First-principles data

Compound & Space group & System & Theory & Theoretical electronic band gap [eV] & experiment \\
\hline
ZrSi2C3 & Imm2 & on the lattice of TiSi2C3 & DFT-r2SCAN & 0.51 & - \\
RhSn$_2$ & I4/mcm, no. 140 & -1% biaxial strain in the (001) plane & DFT-HSE06 & 0.00 & unstrained RhSn2 (C16, I4/mcm): band gap = 0 eV (a metal, no gap) \\